Calculated properties

| Formula | Space group | System | Functional | Surface formation energy [J m⁻²] |
|---|---|---|---|---|
| IrCo3Ni | R3m | (11-20) surface, 6.4 Å film | r2SCAN meta-GGA | 2.5 |